Simulation summary

[r2SCAN+rVV10] Y2ZrO5 (C2/c, No. 15): magnetic moment per atom = 0.0 Bohr magnetons per atom